First-principles data

At the r²SCAN+rVV10 level, Nb3Ru2Al7 in Fmmm shows a density of states N(E) averaged over approximately EF ± 0.4 eV of 0.643 states/eV per atom.
According to PW91, IrNb in P4/mmm has a density of states N(E) averaged over approximately EF ± 0.4 eV of 0.846 states/eV per atom.
At the DFT (PBE) level, Mg7MnAs4 in P-42m (on the lattice of Li7MnAs4) shows a density of states N(E) averaged over approximately EF ± 0.4 eV of 0.472 states/eV per atom, a spin polarisation in the vicinity of the Fermi level of -47.95 % and a maximum local spin moment of 2.582 μ_B.
According to DFT (LDA), Ni4In7Sb in R3m (+2.4% biaxial strain in the (0001) plane) has a density of states N(E) averaged over approximately EF ± 0.4 eV of 0.435 states/eV per atom, an elastic strain energy of 9.243 meV per atom and an average in-plane stress (tensile positive) of 3.273 GPa.